1. tetragonal ordered Mg0.25Cd0.5Zn0.25S (space group P-42m), in the MgCd2ZnSe4 lattice: GAM incompressibility 23 GPa
2. BAl6P6Sb (space group R3m): PET-OMAD-S (machine-learned potential) incompressibility 81 GPa
3. InAl3Te4 (space group P63mc): MACE-MPA-0+D3(BJ) (machine-learned potential) incompressibility 23 GPa
4. rhombohedral ordered In0.4Ga0.6P0.8Sb0.2 (space group R3m): BEEF-vdW incompressibility 58 GPa
5. Ru7Ga3 (space group C2/m), on the lattice of Fe7Ga3: MACE-MPA-0 (machine-learned potential) incompressibility 517 GPa
6. cubic ZrTa3 (space group Fm-3m): BEEF-vdW incompressibility 163 GPa
7. CoPt7 (space group I4/mmm): PET-OMat-S (machine-learned potential) incompressibility 222 GPa
8. tetragonal Ni5In2Bi (space group I4/mmm): PBEsol incompressibility 142 GPa
9. antiperovskite Sr3SnO: r2SCAN incompressibility 49 GPa
10. tetragonal Zr3Pt4Sb2As2 (space group I-42m): MACE-MPA-0 (machine-learned potential) incompressibility 113 GPa
11. orthorhombic cadmium ferrite (CdFe2O4) (space group Imma): HSE06 incompressibility 177 GPa
12. PbGe2S3 (space group P21/m): PET-OMat-S (machine-learned potential) (remark: doubtful: it relaxed to a cell whose proportions differ from the given one's by over 8%) incompressibility 11 GPa
13. orthorhombic TaPtSi (space group Cmcm): r2SCAN incompressibility 242 GPa
14. ZrRuCoGe (space group F-43m): PBEsol incompressibility 206 GPa
15. NiMoF6 (space group R-3): HSE06 incompressibility 24 GPa
16. rhombohedral Au2AlFeO4 (space group R-3m): PBEsol (remark: doubtful) incompressibility 202 GPa